DFT results

At the PBEsol ΔSCF on r2SCAN+rVV10 geometries level, a surface Cu atom (bonded to 9 Cu, and to Al and Br of the adsorbate; 0.1 Å below the adsorbate-free surface's top heavy atom) beside intact adsorbed AlBr3 on bare Cu(111) slab (coverage 1.14 per nm²) (remark: its lab check passed, but had no case like this) shows a Cu 2p3/2 core-level binding energy (CLBE, Fermi-level reference, aligned to one measured peak) of 933.00 eV and a copper 2p3/2 core-electron binding energy shift (ΔCEBE) from the same level in the substrate of 0.19 eV.